First-principles data

At the r2SCAN+U level, Cr2P4O13 (chromium(III) tetraphosphate) (P2_1/c) shows a hole eff. mass (b direction) of 4.1 m_e and a valence-band hole effective mass at an angle of 4° to a of 27 m_e.
At the r2SCAN+rVV10 level, SrAg2SiSe3S (P1) shows an effective mass of holes in a direction inclined at 8° to [110] of 0.27 m_e, an effective mass of holes in a direction inclined at 11° to [101] of 0.35 m_e and an effective mass of holes in a direction inclined at 8° to [011] of 0.70 m_e.
At the r2SCAN+rVV10 level, TlAuBr2 (C2/m) shows a hole eff. mass (b direction) of 0.54 m_e, a hole effective mass at 3° from the c* axis of 0.82 m_e and a valence-band hole effective mass at an angle of 3° to a of 1.7 m_e.
At the r2SCAN+U+rVV10 level, Na3In3VCl8 (R-3m) shows an effective mass of holes in the a–b plane of 7.0 m_e and a hole effective mass along c of 2.5 m_e.
According to r2SCAN+rVV10, C18H13Cl2NO2 (P-1) has an effective mass of holes in a direction inclined at 5° to [1−10] of 5.0 m_e and an effective mass of holes in a direction inclined at 15° to [110] of 27 m_e.
According to r2SCAN, Tl2ZrW3O12 (R-3m) has an effective mass of holes in the a–b plane of 4.5 m_e and a hole effective mass along c of 1.5 m_e.
According to r2SCAN+rVV10, Sr2EuI6 (C2/m) has a hole eff. mass (b direction) of 14 m_e.
According to r2SCAN, Sr3AgF7 (Cmcm) has a hole effective mass along c of 2.0 m_e.
At the r2SCAN+rVV10 level, Na2TlAsBr6 (R3) shows an effective mass of holes in the a–b plane of 0.63 m_e and a hole effective mass along c of 0.61 m_e.
According to r2SCAN, La2Cu2O5 (P-1) has a valence-band hole effective mass at an angle of 23° to a of 2.0 m_e, an effective mass of holes in a direction inclined at 8° to [1−10] of 4.0 m_e and a hole effective mass at 3° from the c* axis of 22 m_e.
According to r2SCAN+rVV10, Tl2AgCuI4 (I-42m) has an effective mass of holes in the a–b plane of 6.9 m_e and a hole effective mass along c of 2.4 m_e.
At the r2SCAN level, RbAgHfS3 (P2_1/m) shows a hole eff. mass (b direction) of 0.48 m_e and a hole effective mass along [101] of 1.4 m_e.
According to r2SCAN, Rb2CeU3O12 (R-3m) has an effective mass of holes in the a–b plane of 3.3 m_e and a hole effective mass along c of 9.3 m_e.
At the r2SCAN+rVV10 level, C10H16Br2N2Ni (P-1) shows a hole effective mass along c of 3.7 m_e and a m*h,a of 8.5 m_e.
According to r2SCAN+rVV10, CdPdH2F8 (C2/m) has a m*h,a of 3.1 m_e and a hole eff. mass (b direction) of 3.9 m_e.
At the r2SCAN+U level, FeP4O12 (P2_1) shows a hole eff. mass (b direction) of 7.4 m_e, an effective mass of holes in a direction inclined at 24° to [101] of 17 m_e and an effective mass of holes in a direction inclined at 6° to [10−1] of 47 m_e.
According to r2SCAN, Sr2BiGaO6 (I4/m) has an effective mass of holes in the a–b plane of 3.5 m_e and a hole effective mass along c of 1.3 m_e.
At the r2SCAN level, Na2RuTeO6 (R3) shows an effective mass of holes in the a–b plane of 1.8 m_e.
According to r2SCAN, InVO4 (indium vanadate) (I4_1/amd) has an effective mass of holes in the a–b plane of 3.5 m_e and a hole effective mass along c of 5.0 m_e.
According to r2SCAN+rVV10, C16H11N4O3Re (P-1) has a valence-band hole effective mass at an angle of 17° to a of 20 m_e and an effective mass of holes in a direction inclined at 6° to [1−11] of 37 m_e.
According to r2SCAN+rVV10, K3La2DyTe6 (C2/m) has a m*h,a of 0.52 m_e, a hole eff. mass (b direction) of 0.52 m_e and an effective mass of holes along c* of 2.4 m_e.
According to r2SCAN, K3O(NO2) (I4cm) has an effective mass of holes in the a–b plane of 9.1 m_e and a hole effective mass along c of 0.81 m_e.
According to r2SCAN+U, YMnGeO5 (P-1) has an effective mass of holes at 3° to the b-axis of 1.4 m_e, a hole effective mass at 4° from the c* axis of 21 m_e and a hole effective mass at 13° from the a* axis of 30 m_e.
According to r2SCAN, AgInF4 (P2_1/c) has a hole effective mass along c of 3.2 m_e and a hole eff. mass (b direction) of 3.8 m_e.